DFT results

At the HSE06 on r2SCAN geometries level, an O atom (bonded to 1 Ga and 2 Zn; 2.96 Å from the defect) at an O vacancy holding two H (charge +2; as one H on metal and a hydroxyl; the missing O was bonded to 2 Ga and 1 Zn; nearest metals Ga at 1.8 Å, Zn at 2.0 Å, Ga at 2.7 Å, Zn at 3.1 Å and Zn at 3.6 Å) in amorphous InGaZnO4 of low density (5.24 g/cm³) (remark: such values missed their lab check; a learned potential made the glass; the sign means little, as η is near 1) shows a ¹⁷O QCC (C_Q) of -4.73 MHz.